Formula, System, Theory, Remark, Mean Born effective charge of Sc [e], Mean Born effective charge of Hf [e], Mean Born effective charge of W [e], Mean Born effective charge of O [e]
HfO2 in the tetragonal P42/nmc phase with 12.5% scandium and 6.25% tungsten substitution on the cation sublattice, "σ = 0, single SQS configuration, Hf26Sc4W2O64", r²SCAN+rVV10, "the tetragonal cell is distorted, and is tetragonal only on average; the atoms moved further after the cell was relaxed, which leaves some stress", 4.02, 5.29, 6.63, -2.61